Computed values

At the DFT-PBE level, Se5Ta2 (space group P2/m, No. 10) shows a density of electronic states g(E) within roughly 0.2 eV on either side of the Fermi level of 0.604 states/eV per atom and an E − E(Cmmm) of -0.01 meV per atom.

At the DFT-PBEsol level, HfTa2C3 (space group Immm) (+2.25% biaxial strain in the (001) plane, other dimensions held) shows a density of electronic states g(E) within roughly 0.2 eV on either side of the Fermi level of 0.278 states/eV per atom, an E(ε) − E(0) of 26.05 meV per atom and an average in-plane stress (tensile positive) of 15.59 GPa.

At the DFT-PBE level, Ga2MnTa (space group Cmmm, No. 65) shows a density of electronic states g(E) within roughly 0.2 eV on either side of the Fermi level of 0.553 states/eV per atom, a spin polarization around the Fermi energy of 8.47 % and a highest spin magnetic moment among all atomic sites of 2.584 Bohr magnetons.

At the PW91 level, LaPt5 (space group P6/mmm, No. 191) (biaxially strained by -3% in the (0001) plane) (remark: doubtful) shows a density of electronic states g(E) within roughly 0.2 eV on either side of the Fermi level of 0.612 states/eV per atom.